DFT results

## H2ZnO2, sheet, strained +1% along both in-plane axes
PBE results
ionization potential (IP): 3.9 eV